DFT-PBEsol run on Cu2ZnSnS4 (I-4), +3.6% biaxial strain in the (001) plane finished: lowest optical phonon at the zone centre (negative if imaginary) = 74.58 cm⁻¹
PET-OMat-S (machine-learned potential) run on CoAu2CuSn2 (Immm), -1.5% uniaxial strain parallel to [100] (remark: not the ground state; without LO-TO splitting) finished: top optical phonon = 188 cm-1